Computed values

Calculations on monoclinic Ca3SrO12 (C2) with r2SCAN yield a formation energy of -1.57 eV/atom.

With r2SCAN, we obtain for monoclinic InLaSr2Te4 (P2/m) a formation energy of -1.61 eV/atom.

With r2SCAN, we obtain for tetragonal AgCo2Hf2 (P4/mbm) a formation energy of -0.16 eV/atom.

With PBEsol, we obtain for tetragonal Zn7MgS8 (I-42m) a formation energy of -0.88 eV/atom.

Calculations on orthorhombic Sn2La2Ge (Cmcm) with BLYP (remark: doubtful: it includes the strain energy of another functional's geometry) yield a formation energy of -0.52 eV/atom.

With PBEsol, we obtain for rhombohedral NiPd2Co5 (R3m) a formation energy of 0.09 eV/atom.

With WC, we obtain for orthorhombic GaIn2P2As (Immm) (remark: doubtful: it includes the strain energy of another functional's geometry) a formation energy of -0.02 eV/atom.

Calculations on trigonal V5S4Se6 (P3m1) with rev-vdW-DF2 yield a formation energy of -0.84 eV/atom.

Calculations on orthorhombic AlRe5 (Cmmm) with MS-B86bl yield a formation energy of 0.08 eV/atom.

Calculations on U2AsN2 (P-3m1) with r2SCAN yield a formation energy of -1.57 eV/atom.

With optB88-vdW, we obtain for monoclinic Mn2CaTl2Te4 (C2/m) (remark: doubtful: it includes the strain energy of another functional's geometry) a formation energy of -0.57 eV/atom.

Calculations on orthorhombic RhNb3 (Cmcm) with r²SCAN+SOC yield a formation energy of -0.24 eV/atom.

With PBEsol, we obtain for tetragonal InTl2Br4Cl (I4mm) a formation energy of -0.95 eV/atom.

With rMS-RPBEl, we obtain for cubic ZnPd2Li (Fm-3m) a formation energy of -0.55 eV/atom.

Calculations on rhombohedral platinum carbide (PtC) (R-3m) with RPA@r²SCAN yield a formation energy of 1.20 eV/atom.

With r²SCAN+SOC, we obtain for In2Ge3S3Te3 (R3m) (remark: doubtful: it includes the strain energy of another functional's geometry) a formation energy of -0.23 eV/atom.

With r2SCAN, we obtain for trigonal Sn4Pd3Co (P-3m1) a formation energy of -0.33 eV/atom.

Calculations on monoclinic NbHf2Se6 (C2/m) with LDA (remark: doubtful: it includes the strain energy of another functional's geometry) yield a formation energy of -1.16 eV/atom.

Calculations on tetragonal Al6Ni2Co3Rh (I4/mmm) with PBEsol yield a formation energy of -0.68 eV/atom.

With MACE-MPA-0 (machine-learned potential), we obtain for Au2GeO3 (Imm2) a formation energy of -0.65 eV/atom.

With r2SCAN, we obtain for rhombohedral Pd2RuSi4 (R-3m) a formation energy of -0.27 eV/atom.

With PBEsol, we obtain for SmMnGe (P4/nmm) a formation energy of -0.42 eV/atom.

Calculations on trigonal InNbHfC (P-3m1) with OFR2 yield a formation energy of -0.69 eV/atom.

With WC, we obtain for Nb3CrN3 (Immm) (remark: doubtful: it includes the strain energy of another functional's geometry) a formation energy of -1.14 eV/atom.

With WC, we obtain for trigonal Zn4Hg2SeTe5 (P3m1) a formation energy of -0.33 eV/atom.

Calculations on Sc3ZnS (Cmcm) with LDA (remark: doubtful: it includes the strain energy of another functional's geometry) yield a formation energy of -1.05 eV/atom.

Calculations on monoclinic V2WTaC4 (C2/m) with HSE06 yield a formation energy of -0.39 eV/atom.

Calculations on hexagonal zinc selenide (ZnSe) (P6_3/mmc) with rMS-RPBEl (remark: doubtful: it includes the strain energy of another functional's geometry) yield a formation energy of -0.28 eV/atom. As measured, ZnSe (F-43m) has a formation enthalpy of -163 kJ/mol (298 K).

With PBEsol, we obtain for cubic ReMgPb2O6 (Fm-3m) a formation energy of -1.69 eV/atom.

With PET-MAD-S 1.6+D3(BJ) (machine-learned potential), we obtain for triclinic Cd2SiGeP3Sb (P1) a formation energy of -0.12 eV/atom.

With PET-OMat-S (machine-learned potential), we obtain for RuNi3SiGe (P-6m2) a formation energy of -0.24 eV/atom.

Calculations on tetragonal Ag2InSb (P4/mmm) with PET-OMAD-S (machine-learned potential) yield a formation energy of 0.17 eV/atom.